DFT results

Q: What does HSE06-D3(BJ)//r2SCAN+rVV10 give for the reaction BaI* + F* + HI(g) → BaI2* + HF(g) at a top Ba atom (originally bonded to 7 F) on (111) BaF2 surface (1.48 nm^2 surface supercell) (remark: not checked against measurements; a state may be metastable)?
A: The reaction energy of the ligand's uptake is -0.46 eV.

Q: What does hybrid DFT (HSE06) give for the vacancy–Y complex (V(O)–Y(Hf)) in hafnium zirconate (Pc) (polar orthorhombic phase, Hf and Zr in alternate (001) planes, charge 0, spin 1/2, on the O site with 2 Hf and 1 Zr at a mean 2.11 Å, about C1 symmetry, nucleus: O with 2 Zr at 2.08 to 2.19 Å, 1 Hf at 2.10 Å and 1 Y at 3.02 Å, 4.75 Å from the atom with the most spin)?
A: The smallest-magnitude principal value of the ¹⁷O hyperfine tensor is -6.64 MHz, the ¹⁷O HFC principal value A_ii (second largest in magnitude) is -6.76 MHz, the oxygen-17 hyperfine interaction tensor eigenvalue farthest from zero is -15.5 MHz and the core contribution to the ¹⁷O Fermi contact term is 2.13 MHz.

Q: What does optB88-vdW//rev-vdW-DF2 give for the reaction Ta((CH3)3CN)(N(CH3)2)3* → Ta(N(CH3)2)3* + (CH3)3CN* on N-terminated ε-TaN(10-11) (remark: this method puts whole depositions too far uphill)?
A: The reaction energy with each species adsorbed separately is -1.42 eV.

Q: What does DFT (r2SCAN) give for a Re dopant on a Ta site (Re(Ta)) in Ta4N5 (I4/m) (element-rich limits at μ_i = μ_i(pure element) or where a vacancy formation energy reaches zero, other compounds neglected) (remark: not checked against measurements)?
A: The defect formation energy of dissolved Re, Ta-rich chemical potentials, bulk Re reference is 3.35 eV and the defect formation energy of dissolved Re, N-rich chemical potentials, bulk Re reference is 1.40 eV.

Q: What does r2SCAN+rVV10 give for monolayer InTe isostructural with GaSe, on a monolayer of polar Ga2Se3 isostructural with α-In2Se3 (√3×√3 on 2×2 cells, rotated by 30°, the polar layer strained to fit, the polar layer's dipole away from GaSe-type InTe, which lies on its sixfold side) (remark: not checked against measurements)?
A: The interlayer binding energy E_b is 12.51 meV/Å², the interlayer distance between facing atomic planes is 3.630 Å, the out-of-plane electrostatic potential difference Δφ, vacuum above minus below is -1.252 V and the electron transfer from the polar layer to GaSe-type InTe is -1.46 ×10¹² cm⁻².

Task: estimate the LAK on r2SCAN geometries result for an O atom (bonded to 3 Ga and 1 Zn; 3.96 Å from the defect) at an O vacancy holding one H (charge +1; as H on metal; the missing O was bonded to 3 Ga; nearest metals Ga at 1.9 Å, Ga at 2.0 Å, Ga at 2.3 Å, Ga at 3.4 Å and Ga at 3.4 Å) in a-Ga-Zn-O (cation ratio Ga:Zn = 5:1) (remark: such values missed their lab check; a learned potential made the glass).
Answer: C_Q(¹⁷O) 3.97 MHz

Q: What does PBEsol ΔSCF on r2SCAN+rVV10 geometries give for a C atom (in a molecule with no bond to the surface; bonded to 3 H and C; one of 2 alike) of intact adsorbed Ru(EtCp)2 on non-crystalline Si3N4 functionalized with NH2 at 4.3 groups/nm² and NH at 4.3 groups/nm² (0.86 nm⁻² coverage) (remark: not checked against measurements; one small patch, and a learned potential made the glass; the surface is metastable, as it has a lower form)?
A: The core-level C 1s binding-energy shift (relative to C bonded to 3 H and C in gaseous Ru(EtCp)2) is -1.17 eV.

Q: What does DFT (r2SCAN) give for the 11 O atoms (those within 4 Å of the defect) at interstitial H (charge -1; as H on metal; nearest metals Zn at 1.7 Å, In at 1.9 Å, Zn at 2.2 Å, Zn at 3.3 Å and Zn at 3.3 Å) in amorphous mixed oxide of indium, gallium and zinc in the atomic proportions 5:1:6 (remark: not checked against measurements; a learned potential made the glass; usually not the lowest form at this charge; without the cell's charged background, about 0.2 eV higher per unit of positive charge)?
A: The mean initial-state chemical shift in O 1s binding energy with respect to the same sites in the defect-free host is -0.37 eV.

Task: estimate the rev-vdW-DF2 result for a 5-atom nickel nucleus on the clean AlN(10-10) surface (lowest-lying isomer found, unreacted with the support) (remark: the same calculation in r2SCAN+rVV10 missed its lab check).
Answer: E_b/n relative to isolated adatoms (positive = attractive) 0.80 eV and adatom detachment energy (one atom, final state an isolated adatom) 1.21 eV

Q: What does DFT (LDA) give for anatase TiO2 with 1 Al for Ti and 1 interstitial H in 8 formula units (lowest arrangement found, stress-free, space group P1, the ideal anatase cell's axes a ≤ b) (remark: the same calculation in r2SCAN+rVV10 missed its lab check)?
A: The fractional soft-mode contribution to ε_ion along b is 0.20.

Q: What does r2SCAN-D4/SMD//B3LYP-D4 give for the aqueous cleavage of the Si-O bond of SiF-O at a bridgehead of the cage Si(OSiH2O)3SiH (a cluster model of SiO2) by HF with H3O⁺ (3 further explicit waters, etchant at 1 mol/L, its parts already together, associative path) (remark: this method missed its lab check)?
A: The Gibbs free energy of activation ΔG‡ at 25 °C for the greatest climb from the reactants or any previously reached minimum is 67.6 kJ mol⁻¹ and the log10 of the reaction rate per bond in 1/s from the Eyring equation at 25 °C with the preassociated etchant complex at 1 M is 1.0.

Q: What does DFT-PBEsol give for the vacancy–Ru complex (V(Al)–Ru(i)) in Ni2Al3 (P-3m1) (vacancy on the 2d Al site, in a hole beside the vacant site) (remark: not checked against measurements)?
A: The formation energy relative to that of Ru on Al's site, at the 2d Al site is -0.04 eV, the formation energy above that of the most favorable Ru site, at the Ni-rich extreme where the formation energy of a native defect falls to zero is 2.38 eV, the formation energy above that of the most favorable Ru site, at the Al-rich extreme where the formation energy of a native defect falls to zero is 3.14 eV and the relative formation energy of Ru (most stable site = 0) at chemical potentials midway between the two limits is 2.69 eV.

Q: What does BEEF-vdW on rev-vdW-DF2 geometries give for an ordered monolayer of the amine C12H27N (R-NH2 → RNH2*, R = dodecyl) on pristine Ni(111) (remark: not checked against measurements; a small difference, which magnifies errors)?
A: The ΔE per added molecule (3.85 → 4.81 molecules/nm², ΔE < 0 favorable) is -2.4 eV and the ΔE per added molecule (4.81 → 5.50 molecules/nm², ΔE < 0 favorable) is 0.4 eV.

Task: estimate the hybrid DFT (HSE06) result for interstitial In in zinc-blende InP (F-43m) (net spin 0 μB at charge +3 and 1 μB at charge +2) (remark: such values missed their lab check).
Answer: Franck–Condon shift d_FC in charge state +3, from the geometry of charge state +2 0.19 eV, mean number of phonons emitted (Huang–Rhys factor) on relaxing in charge state +3 from the charge +2 geometry 7.0, effective vibrational energy ħΩ of the charge +3 state along the +3/+2 configuration coordinate 26 meV, Franck–Condon shift d_FC in charge state +2, from the geometry of charge state +3 0.18 eV, mean number of phonons emitted (Huang–Rhys factor) on relaxing in charge state +2 from the charge +3 geometry 6.4 and effective vibrational energy ħΩ of the charge +2 state along the +3/+2 configuration coordinate 26 meV

Q: What does r2SCAN ΔSCF on r2SCAN+rVV10 geometries give for a surface Ru atom (bonded to 9 Ru, and to C and W of the adsorbate; level with the adsorbate-free surface's top heavy atom; one of 2 alike) beside the adsorbed product of the step W(CO)6 → W(CO)5* + CO* on bare Ru(0001) (coverage 0.99 per nm²) (remark: its lab check passed, but had no case like this; the product may have lower forms)?
A: The Ru 3d5/2 core-level binding energy relative to E_F (calibrated against one experimental peak) is 279.71 eV, the Ru 3d5/2 core-level shift with respect to the substrate line is -0.29 eV, the initial-state contribution to the substrate-referenced ruthenium 3d5/2 binding-energy shift is -0.25 eV and the Ru 3d5/2 final-state shift vs. the substrate line is -0.04 eV.

Q: What does optB88-vdW//rev-vdW-DF2 give for Al(CH3)2Cl* → Al(CH3)2* + Cl* on Al/Ni-terminated NiAl(110) with 3.0 Me-amd per nm² (1.64 nm² cell, Me-amd: N,N'-dimethylacetamidinate) (remark: the same calculation in rev-vdW-DF2 missed its lab check on clean surfaces' barriers; it binds differently on the clean surface; the clean surface's cell may differ in width)?
A: The difference in gas-referenced transition-state energy between the covered and clean surfaces (covered − clean) is 1.46 eV.

Task: estimate the r2SCAN+rVV10 result for a 6-layer stack of BN in Ab Ca Ab Bc Ab Bc stacking (anion positions in capital letters, lowest atomic plane first) (remark: not checked against measurements).
Answer: computed bandgap energy 4.79 eV

Task: estimate the LAK on r2SCAN geometries result for an O atom (bonded to 3 In; to 4 In without the defect; 3.42 Å from the defect) at interstitial H (charge +1; as a hydroxyl; nearest metals In at 2.7 Å, In at 2.7 Å, In at 2.9 Å, Zn at 3.1 Å and In at 3.1 Å) in amorphous In-Ga-Zn oxide (In:Ga:Zn = 10:1:1) (remark: such values missed their lab check; a learned potential made the glass).
Answer: C_Q(¹⁷O) 5.16 MHz

Q: What does r2SCAN+rVV10 on r2SCAN geometries give for an additional tungsten atom in the amorphous Si2N2O matrix (total charge +3, E_F halfway between the band edges, sample mean over cells with the metal at each cell's lowest-energy site) (remark: not checked against measurements; a learned potential made the glass; the guest binds to a flaw of the glass in some cells)?
A: The insertion energy relative to bulk W is 7.07 eV and the formation energy with μ_W set to the energy of an isolated W atom is -1.28 eV.

Q: What does r2SCAN on HSE06 geometries give for the Sc–Sc complex (Sc(Mg)–Sc(Mg)) in rock-salt magnesium monoxide (charge 0, spin 1, about D2h symmetry, nucleus: Mg with 6 O at 2.08 to 2.15 Å, 2.95 Å from the atom with the most spin, mean of 4 alike)?
A: The ²⁵Mg quadrupolar coupling constant C_Q is -1.09 MHz and the spin density integrated over the atom's Voronoi cell is 0.020 electrons.

Q: What does r2SCAN ΔSCF on r2SCAN+rVV10 geometries give for a C atom (in C3H8N; bonded to 3 H and N) of the adsorbed product of the step Hf(NEtMe)4 → Hf(NEtMe)3* + NEtMe* on clean TiN(100) slab (0.86 nm⁻² coverage) (remark: not checked against measurements; the product may have lower forms)?
A: The initial-state part of the C 1s shift (relative to C bonded to 3 H and N in gaseous Hf(NEtMe)4, a mean over 4 such atoms, after adding the adsorbate-free surface's work function) is -0.02 eV.

Task: estimate the HSE06-D3(BJ)//r2SCAN+rVV10 result for the etch step (*Si)3Si• + IF5(g) → (*Si)3SiF + IF4(g) (the dangling bond taking F from IF5) on H-covered Si(111) with one adatom bound to each topmost Si (supercell cross-section 1.15 nm²) (remark: this method missed its lab check on barriers; a state is metallic, and so sensitive to the k-mesh; its electronic state is in doubt; semilocal DFT tends to lower or remove radicals' barriers).
Answer: reverse activation energy relative to the adsorbed products 2.00 eV and ΔE_overall (maximum of later-state minus earlier-state energy, incl. desorption) 0.41 eV

Q: What does LC-ωPBE-D3(BJ)/SMD//B3LYP-D4 give for the corner-site SiF-Si bond of a Si10 cluster model of H-terminated Si(111), oxidized in water by ClO⁻ (3 extra explicit H2O, [etchant] = 1 M, multistep oxidation pathway) (remark: this method missed its lab check; the vibrations don't confirm a saddle; only the oxidant's O transfer was searched, and its Cl transfer may be much faster)?
A: The Gibbs free energy of activation ΔG‡ at 25 °C for the greatest climb from the reactants or any previously reached minimum is 52.4 kJ mol⁻¹ and the base-10 logarithm of the per-bond Eyring rate in s⁻¹ at 25 °C and an etchant concentration of 1 mol L⁻¹ is 3.6.

Q: What does r2SCAN ΔSCF on r2SCAN+rVV10 geometries give for a surface Ge atom (bonded to 4 Ge, and to Hf of the adsorbate; 1.8 Å below the adsorbate-free surface's top heavy atom) beside the adsorbed product of the step Hf(NMe2)3* → Hf(NMe2)2* + NMe2* (earlier: Hf(NMe2)4 dissociates at its bond to NMe2) on bare Ge(100) slab with p(2×2) dimer buckling (0.78 nm⁻² coverage) (remark: its lab check passed, but had no case like this; a 3p hole stands in for the 3d one; the product may have lower forms)?
A: The E_B(Ge 3d5/2) (adsorbate-free surface E_vac = 0, calibrated to one experimental line) is 33.91 eV, the Ge 3d5/2 core-level shift with respect to the substrate line is 0.11 eV, the initial-state contribution to the substrate-referenced germanium 3d5/2 binding-energy shift is 0.15 eV and the Ge 3d5/2 final-state shift vs. the substrate line is -0.04 eV.